Within DFT (PBEsol), Pt2PdTe6 [P-31m] is found to have a DOS within ~0.2 eV of E<sub>F</sub> of 0.364 states/eV per atom, a VRH shear modulus G of 35.44 GPa, a Hill-averaged Young's modulus of 89.71 GPa, a second-order elastic constant C<sub>11</sub> of 145.9 GPa, a second-order elastic constant C<sub>12</sub> of 50.78 GPa and a second-order elastic constant C<sub>13</sub> of 39.58 GPa.

The (100) face of tetragonal U<sub>2</sub>W [I4/mmm, no. 139] (t<sub>film</sub> = 6.8 Å) was studied in DFT (r2SCAN), where its vacuum work function equals 3.56 eV.

Within HSE03, silicon replacing gallium (Si<sub>Ga</sub>) (4-fold site) in orthorhombic SrFeGa<sub>4</sub> [Pmma, no. 51] (site fraction 1/16) is found to have a DOS within ~0.4 eV of E<sub>F</sub> of 0.310 states/eV per atom, a spin polarization ratio near the Fermi energy of -16.45 % and a maximum local spin moment of 2.575 Bohr magnetons.

Within HSE03, the (100) face of orthorhombic MnZn<sub>2</sub>N<sub>3</sub> [Cmc2<sub>1</sub>, no. 36] (t<sub>film</sub> = 9.4 Å) (remark: not the ground state) is found to have a maximum local spin moment of 1.920 Bohr magnetons.

The (110) surface of Ni4Cu [I4/m] (11.7 Å film) was studied in BEEF-vdW, where its DOS within ~0.2 eV of E<sub>F</sub> equals 1.483 states/eV per atom, its spin polarization ratio near the Fermi energy equals -77.15 % and its maximum local spin moment equals 0.687 Bohr magnetons.

The (11-20) surface of HfZrCSb [P-3m1] (8.5 Å film) was studied in DFT (PBEsol), where its vacuum work function equals 4.00 eV.

Within DFT-LDA, the (101) face of anatase titanium dioxide [I4<sub>1</sub>/amd, no. 141] (t<sub>film</sub> = 14.0 Å) is found to have an electron affinity (EA) of 5.35 eV. Experimentally, TiO2 (anatase, I41/amd) has an electron affinity of 4.1 eV (conduction band minimum relative to vacuum).

The (010) face of wolframite-type magnesium molybdate (t<sub>film</sub> = 11.4 Å) was studied in hybrid DFT (HSE06), where its average distance from each atom to its closest neighbor equals 1.827 Å, its slab thickness between the outermost nuclei equals 10.04 Å and its shortest interatomic distance equals 1.745 Å.

Within hybrid DFT (HSE06), a 2D form of rhombohedral BiSbSeTe<sub>2</sub> [R3m, no. 160] (2 layers thick) (remark: doubtful) is found to have an electron affinity (EA) of 4.36 eV.

Within DFT (PBEsol), a neutral sodium antisite on the lanthanum site (Na<sub>La</sub>) in monoclinic NaSr<sub>2</sub>LaS<sub>4</sub> [P2/m, no. 10] (vs. pure elements, 32 atoms/cell) is found to have a formation energy of 5.98 eV.

Within DFT (PBEsol), rhombohedral Sc<sub>2</sub>Ni<sub>2</sub>BiSb [R3m, no. 160] is found to have a VRH shear modulus G of 66.18 GPa, a Hill-averaged Young's modulus of 164.8 GPa, a second-order elastic constant C<sub>11</sub> of 194.9 GPa and a second-order elastic constant C<sub>12</sub> of 62.80 GPa.

Within HSE06+D3, a 2D form of rhombohedral PtSSe [R-3m, no. 166] (number of layers: 1) (remark: doubtful) is found to have an electron affinity (EA) of 3.84 eV.

Within HISS, the (110) face of tetragonal Mo<sub>8</sub>Ru [I4/mmm, no. 139] (t<sub>film</sub> = 13.2 Å) (remark: doubtful: it includes the strain energy of another functional's geometry) is found to have a surface energy σ of 3.60 J/m2.

Mo3IrPtAl3 [P3] was studied in hybrid DFT (HSE06), where its DOS within ~0.4 eV of E<sub>F</sub> equals 0.526 states/eV per atom.

tetragonal BaPtN [P4<sub>2</sub>/mmc, no. 131] was studied in DFT (r2SCAN), where its DOS within ~0.4 eV of E<sub>F</sub> equals 0.292 states/eV per atom.

Within DFT (PBEsol), orthorhombic PdAuAl<sub>2</sub> [Pmn2<sub>1</sub>, no. 31] is found to have a DOS within ~0.4 eV of E<sub>F</sub> of 0.252 states/eV per atom.

A slab model of the (100) surface of gallium antimonide (GaSb) (thickness ≈ 14 Å, As substituted for the outermost Sb) was studied in hybrid DFT (HSE06), where its vacuum work function equals 4.31 eV.

Within DFT (PBEsol), Ni substituting for Co (site 4 of 4) in RhCo3 [R-3m] (4.17% Ni) is found to have an a of 2.548 Å, a lattice constant c of 48.79 Å, an average distance from the impurity site to the 12 nearest atoms of 2.560 Å and a relative change in mean atomic volume of -0.025 %.

A 2D form of monoclinic HfZrV<sub>2</sub>Se<sub>8</sub> [C2/m, no. 12] (number of layers: 1) was studied in HSE12s, where its net magnetic moment μ equals 0.23 Bohr magnetons per atom.

Within hybrid DFT (HSE06), ZnCd3Se4 [Amm2] (remark: doubtful: the k-mesh, or the interpolation on it, may be too coarse) is found to have a reflectivity at 589 nm of 20.47 %, a RI at 589 nm of 2.640 and an optical constant k at λ = 589 nm of 0.170.

Within vdW-DF, the (010) face of orthorhombic Pd<sub>3</sub>Ag<sub>2</sub>Sn [Cmmm, no. 65] (t<sub>film</sub> = 12.3 Å) is found to have a vacuum work function of 4.30 eV.

Within SevenNet-0+D3(BJ) (machine-learned potential), nitrogen replacing oxygen (N<sub>O</sub>) (3-fold site) in rhombohedral SrMgS<sub>2</sub>O<sub>8</sub> [R-3, no. 148] (site fraction 1/24) is found to have an energy of substitution of 4.64 eV.

Within DFT (PBEsol), hexagonal Pd<sub>2</sub>Ag<sub>7</sub> [P-62m, no. 189] is found to have a computed electronic band gap of 0.00 eV.

The (100) face of tetragonal LaCuRhGe<sub>2</sub> [I-4m2, no. 119] (t<sub>film</sub> = 4.2 Å) was studied in hybrid DFT (HSE06), where its vacuum work function equals 3.70 eV.